When orthorhombic Al₆Cu₂Pt (#71) is calculated with r²SCAN, the density of states at the Fermi energy including spin-orbit interaction is 0.32 per eV per atom and the cohesive energy including spin-orbit coupling is 4.30 eV per atom.
We ran r²SCAN on UFe4Al8 (I4/mmm) and found that its calculated bandgap is 0.00 eV.
When rhombohedral TiHg₃O₂F₆ (#166) is calculated with r2SCAN+rVV10 shifted to the HSE06 gap, the RI at 589 nm (polarization ⊥ c) is 2.01 and the index of refraction for c-polarized light (589 nm) is 1.76.
We ran r2SCAN+rVV10 on orthorhombic ThLiKS₃ (#63) and found that its Li quadrupolar coupling constant C_Q (absolute value) is 0.052 MHz, its highest Li NQR frequency is 0.028 MHz, its thorium electric field gradient (V_zz) is 19.2 ×10²¹ V/m², its thorium electric field gradient (EFG) asymmetry parameter is 0.96, its Th quadrupolar coupling constant C_Q (absolute value) is 1440 MHz and its highest Th NQR frequency is 384 MHz.
When cubic CoLiC₄O₄ (#215) is calculated with r²SCAN, the cell volume per atom is 17.2 Å³ per atom.
We ran HSE06 on orthorhombic C₁₀H₈ClN (#29) and found that its calculated minimum direct band gap is 3.83 eV and its bandgap calculated with spin–orbit coupling (SOC) is 3.83 eV.
When monoclinic Sc₂Ag₅Cl₁₂ (#12) is calculated with r2SCAN+rVV10, the mean atoms-in-molecules (AIM) basin volume for Ag is 18.9 Å3, the mean atoms-in-molecules (AIM) basin volume for Sc is 9.6 Å3 and the mean atoms-in-molecules (AIM) basin volume for Cl is 27.5 Å3.
When Th2CoB10 (Pbam) is calculated with r²SCAN, the elastic tensor component C11 is 443 GPa, the elastic tensor component C12 is 138 GPa, the elastic tensor component C13 is 65.8 GPa, the elastic tensor component C22 is 448 GPa, the elastic tensor component C23 is 63.1 GPa and the elastic tensor component C33 is 539 GPa.
When monoclinic Sn₃PdCa₂ (#8) is calculated with r²SCAN, the elastic tensor component C11 is 97.6 GPa, the elastic tensor component C12 is 39.8 GPa, the elastic tensor component C13 is 33.9 GPa, the elastic tensor component C22 is 94.7 GPa, the elastic tensor component C23 is 51.3 GPa and the elastic tensor component C33 is 80.0 GPa.
We ran r²SCAN on La2Rh2Ge (C2/c) and found that its elastic tensor component C46 is 5.5 GPa.
We ran r²SCAN on orthorhombic FeTaGe (#62) and found that its formation enthalpy is -0.28 eV per atom.
When triclinic Ga₂ZnSe₂S₂ (#1) is calculated with r²SCAN, the NN Ga–S separation is 2.29 Å, the NN Zn–S separation is 2.34 Å and the NN Ga–Se separation is 2.41 Å.